* cubic Mg2Ge, Y_Mg, 1 in 32: GGA-PBEsol substitutional energy -0.4 eV
* CaMnRuGe2 [I-4m2, tetragonal], (100) facet, 8.0 Å film: GGA-PBEsol density of states within about 0.2 eV of the Fermi energy 0.597 states/eV per atom, spin polarization near EF -21.96 %, maximum site-projected spin moment 3.274 Bohr magnetons
* SiSbTe2S [P1]: HSE06+D3(BJ) median of the optical transition energies 3.318 eV
* monoclinic double perovskite MgLa2HfO6, N_O (site 1 of 3), 1 in 24: MACE-MPA-0 (machine-learned potential) substitutional energy 4.9 eV
* Ca2Ag [I4/mcm, tetragonal]: OFR2 density of states within about 0.2 eV of the Fermi energy 0.747 states/eV per atom
* YWN2 [Pnma, orthorhombic], P_N (next to 3 W and 3 Y), 1 in 16: r²SCAN length of lattice vector a 5.767 Å, unit-cell parameter b 3.232 Å, unit-cell parameter c 10.62 Å, mean distance between the dopant and its 6 nearest neighbours 2.439 Å, relative change in mean atomic volume 3.361 %
* Cd2ZnTe3 [P1, triclinic], Al_Zn (site 2 of 2), 1 in 4: HSE calculated largest gap near EF 1.299 eV, calculated energy gap between occupied and unoccupied states 0.000 eV
* La3Pt2In3 [P-62m, hexagonal], (10-10) facet, 20.2 Å film: AM05 (remark: doubtful: it includes the strain energy of another functional's geometry) specific surface energy 1.3 J/m^2
* InSbSSe2 [P3m1, trigonal], free-standing 2D crystal, 3 layers: PET-OMat-S+D3(BJ) (machine-learned potential) energy of cleavage 0.4 J/m^2
* MoCo3Si2Ge2 [P1, triclinic]: r²SCAN mass density 7.880 g/cm^3, average nearest-neighbour interatomic distance 2.336 Å, length of lattice vector a 4.618 Å, unit-cell parameter b 4.641 Å, unit-cell parameter c 4.665 Å, average distance from Si to its 13 nearest neighbors 2.658 Å
* PtPd4Cu3 [Pmma, orthorhombic]: optB88-vdW density of states within about 0.4 eV of the Fermi energy 0.903 states/eV per atom
* MnFeSi [P-62m, hexagonal]: r²SCAN density of states within about 0.4 eV of the Fermi energy 0.570 states/eV per atom, spin polarization near EF -51.83 %, maximum site-projected spin moment 3.231 Bohr magnetons
* HfSi2O6 [C2/c, monoclinic], Si_Hf^{0}, 36-atom cell, from the pure elements: r²SCAN energy of formation 4.6 eV
* NaAlSe2 [C2/m, monoclinic], (001) facet, 16.9 Å film: HSE calculated VBM–CBM gap 3.6 eV
* LaPdZn2Si [Imm2, orthorhombic]: PET-OMat-S (machine-learned potential) E_f -0.6 eV per atom
* LaRuCoB2 [I-4m2, tetragonal], La_Co^{0}, 25-atom cell, from the pure elements: GGA-PBEsol energy of formation 5.1 eV
* CaAuIn [Pnma], (100) surface, 7.3 Å film: r2SCAN+D4 density of states within about 0.2 eV of the Fermi energy 0.568 states/eV per atom
* Fr2MgSeS [Ima2, orthorhombic]: PET-MAD-S 1.6 (machine-learned potential) K0 22 GPa
* ZrPtSe2Te2 [P-3m1, trigonal]: r2SCAN+rVV10 density of states within about 0.4 eV of the Fermi energy 0.288 states/eV per atom
* Zn2GeTe4 [I-42m]: PET-OMAD-S (machine-learned potential) elastic constant C44 26.33 GPa, Poisson's ratio (Hill) 0.247, longitudinal acoustic velocity (polycrystalline average) 3.084 km/s, polycrystalline transverse sound velocity 1.787 km/s, Debye temperature (elastic) 190.8 K
* CdZn2O3 [Cc, monoclinic], V_Cd^{0}, 36-atom cell, from the pure elements: r²SCAN energy of formation 5.1 eV
* RuNiGeSi [P21, monoclinic]: SevenNet-0 (machine-learned potential) K0 119 GPa
* ZrMn2B2 [I4/mmm, tetragonal]: SevenNet-0 (machine-learned potential) (remark: without LO-TO splitting) highest Γ-point phonon frequency 612 cm⁻¹
* Ca2PtO4 [Pbam, orthorhombic]: r2SCAN+rVV10 (remark: doubtful) directionally averaged hole effective mass (harmonic mean) 2.083 mₑ
* Ir3Rh2 [I4/mmm, tetragonal], Mn_Rh, 1 in 10: GGA-PBEsol density of states within about 0.4 eV of the Fermi energy 1.088 states/eV per atom, spin polarization near EF 2.29 %, total magnetic moment per cell 1.661 Bohr magnetons, maximum site-projected spin moment 2.382 Bohr magnetons
* Fe4CoB2Si [Fmmm, orthorhombic], Ga_B, 1 in 8: GGA-PBEsol (remark: doubtful: it relaxed to a cell whose proportions differ from the given one's by over 8%) density of states within about 0.4 eV of the Fermi energy 0.996 states/eV per atom, spin polarization near EF -40.95 %, total magnetic moment per cell 25.8 Bohr magnetons, maximum site-projected spin moment 1.576 Bohr magnetons
* CuTiGe [I4/mmm, tetragonal], (100) facet, 10.8 Å film: SevenNet-0 (machine-learned potential) specific surface energy 1.6 J/m^2
* MgY2CoO6 [R-3, rhombohedral], (11-20) facet, 5.4 Å film: HSE calculated VBM–CBM gap 2.5 eV
* CsC [Pnma], (010) surface, 7.4 Å film: HSE (remark: doubtful: the cells may differ in a second way, such as a distortion that only some of them made, so their differences needn't come from the stated change) specific surface energy 0.2 J/m^2
* Zr3Si3N8 [R3], O substituting for N (next to 3 Zr), 1 in 16: DFT-LDA (remark: doubtful: it includes the strain energy of another functional's geometry) substitutional energy -1.9 eV
* In2Al3BAs6 [Cm, monoclinic], Al_In^{0} (site 2 of 2), 36-atom cell: GGA-PBEsol calculated largest gap near EF 0.476 eV, calculated energy gap between occupied and unoccupied states 0.476 eV
* Ca2Ni2GaC [Immm], (100) surface, 6.0 Å film: HSE (remark: doubtful) density of states within about 0.2 eV of the Fermi energy 0.392 states/eV per atom